Calculations on a Ga atom (bonded to 5 O; to 4 O without the defect; 2.95 Å from the defect) at interstitial H (charge -1; as a hydroxyl; nearest metals Ga at 2.4 Å, In at 2.6 Å, In at 2.7 Å, Ga at 2.7 Å and Ga at 2.9 Å) in amorphous InGaZnO4 of low density (5.53 g/cm³) with HSE06 on r²SCAN geometries (remark: such values missed their lab check; a learned potential made the glass; metals trap two of the electrons, and in HSE06 such forms are almost never as stable as charge +1) yield a quadrupole interaction constant C_Q of the ⁷¹Ga nucleus of -20.5 MHz.

Calculations on a substitutional cobalt impurity at the zinc site in zinc-blende ZnSe in F-43m with DD-RSH-CAM (remark: this method missed its lab check) yield a stable dopant charge state q (the only one) of 0.00 e.

With rev-vdW-DF2//r²SCAN+rVV10, we obtain for the etch step *MoBr + *Br → MoBr2(g) (the Mo is an adatom, and takes Br from the terrace) on Mo(110) with 3.6 Br per nm² on its terrace (1.12 nm² cell) (remark: not checked against measurements; the open-shell product is less sure) an overall reaction energy to the desorbed products of 6.23 eV and an energy change on desorption of the gaseous product of 6.28 eV.

With ωB97X-D3(BJ), we obtain for the transition state of the gas-phase reaction HfCpCl3 + cyclo[OSiH2OSiH2OSiH2] → Hf(OSiH2OSiH2OSiH2Cl)CpCl2 (singlet path; second reactant: a molecular model of a siloxane ring of three Si; surface modeled: silica) a length of the forming Si–Cl bond of 2.32 angstrom and a Mayer bond order of the forming Si-Cl bond of 0.69.

Calculations on one Pd atom on free-standing monolayer 1T-PtS2 with one S vacancy in the upper face with RPBE on r²SCAN+rVV10 geometries (remark: not checked against measurements) yield a crossing barrier from the upper face to the lower face, with the landed adatom as initial state of 3.57 eV and an E_b(bottom→top) through the sheet, referenced to the landing site of 2.26 eV.

With PBEsol (partly with r²SCAN force constants) + T-matrix and Boltzmann transport, we obtain for a substitutional carbon impurity at the oxygen site in β-gallium oxide (threefold (two tetrahedral Ga neighbors) O site, neutral, C relaxed off the site, 1e20 defects/cm³, 300 K, relaxation-time approximation) (remark: the same calculation in r2SCAN missed its lab check) a phonon frequency at 50% cumulative lattice thermal conductivity of 2.1 THz and a phonon mean-free-path threshold below which 50% of heat conduction occurs of 82 nm.

With r²SCAN + one-dimensional multiphonon theory with HSE06 coupling, we obtain for a scandium substitutional in diamond cubic silicon (spin magnetic moments of 0 and 1 μB in charge states +1 and 0, respectively, metastable in charge state 0) (remark: it has rearranged away from the named sites; from an extrapolated curve; other routes probably dominate; such values missed their lab check badly, and real capture can be far faster) a σ_p (direct multiphonon, 300 K, q = 0) of 5.7e-15 cm².

Calculations on an ordered monolayer of the thiol C2H6S (R-SH → RS* + ½ H2, R = ethyl) on pristine Au(111) with r²SCAN+rVV10 on rev-vdW-DF2 geometries (remark: not checked against measurements; without the metal adatoms that real thiolates bind; without the herringbone reconstruction; a small difference, which magnifies errors) yield an energy change per molecule added on taking the packing density from 3.92 to 4.58 per nm² (negative if energy is released) of -0.8 eV and an energy change per molecule added on taking the packing density from 4.58 to 5.49 per nm² (negative if energy is released) of 0.1 eV.

With optB88-vdW//rev-vdW-DF2, we obtain for AlH3F* + RuF4* → RuHF4* + AlH2F* on Ru(0001) (remark: this method puts whole depositions too far uphill) a ΔE_r (each adsorbed species calculated separately) of 0.46 eV.

With r²SCAN+rVV10, we obtain for polar Pca2₁ HfO2 containing Er on 6.25% of cation sites together with compensating O-site vacancies on 1.56% of O sites ((001) film with ε_xx = ε_yy = +2% in the film plane, one quasirandom Hf30Er2O63 supercell, monodomain, index 1 for the long axis, index 3 for the polarization direction relative to fluorite) (remark: not checked against measurements) an elastic stiffness constant C44 of 86 GPa, an elastic stiffness constant C55 of 68 GPa and an elastic stiffness constant C66 of 104 GPa.

With optB86b-vdW, we obtain for an antiparallel-stacked PtSe2 bilayer (interlayer sliding, AbC AcB → AbC BaC) (under a normal load of 4 GPa, stacking sequence read from the bottom, uppercase = anion) (remark: the same calculation in r2SCAN+rVV10 missed its lab check; sensitive to the choice of valence shells) a shear domain wall width (Frenkel-Kontorova model) of 1.81 nm.

With PBEsol on rescaled r²SCAN geometries, we obtain for an unsupported 0.71-nm-thick nanosheet with (111) faces, made of scandium trialuminide in Pm-3m (3-atomic-layer slab, ordered Cl adsorption on the top side at a coverage of 3.5 × 10¹⁴ atoms/cm², conduction along [10-1] at 300 K) (remark: not checked against measurements) a ballistic conductance per unit width at E − E_F = -0.2 eV of 3.48 G₀/nm, a ballistic conductance per unit width at E − E_F = -0.1 eV of 2.58 G₀/nm, a ballistic conductance per unit width at E − E_F = +0.1 eV of 3.62 G₀/nm and a ballistic conductance per unit width at E − E_F = +0.2 eV of 3.33 G₀/nm.

With CCSD(T)//PBE0-D3(BJ), we obtain for the gas-phase reaction SiMe3Et → SiMe3 + Et a bond dissociation energy at 298 K (as an enthalpy) of 368.3 kJ mol⁻¹.

With rev-vdW-DF2, we obtain for CH3C(CH2)(CH3)NH2* dissociation to CH3C(CH2)2NH2* and H* on the Mo/N termination of β-Mo2N(001) a TS C···H distance (bond cleavage) of 1.50 angstrom, a magnitude of the TS imaginary frequency with the slab atoms held fixed of 1058 1/cm, a Bader charge on the adsorbate in the transition state (net) of -0.70 e and a ZPVE correction to the forward barrier height of -0.20 eV.

With RPBE//rev-vdW-DF2, we obtain for an adlayer of atomic Si on Si-terminated tetragonal WSi2(112) (1.24 nm² surface supercell) (remark: not checked against measurements) an average formation energy per adsorbate with respect to SiH4 and H2 gases, 0.8 adsorbates/nm² of 0.05 eV, an average formation energy per adsorbate with respect to SiH4 and H2 gases, 2.4 adsorbates/nm² of 0.06 eV, an average formation energy per adsorbate with respect to SiH4 and H2 gases, 4.8 adsorbates/nm² of 0.03 eV and an average formation energy per adsorbate with respect to SiH4 and H2 gases, 12.1 adsorbates/nm² of 0.14 eV.

With r2SCAN, we obtain for an extra Mo atom in amorphous Ta50C25N25 (relaxed from the largest voids, mean over sites) (remark: this method missed its lab check; a learned potential made the glass; the glass settled further at some sites; single hops understate the barrier to diffusion) an E_m of the easiest single hop of 2.42 eV and an insertion energy at the transition state of the easiest hop, with respect to bulk Mo of 2.72 eV.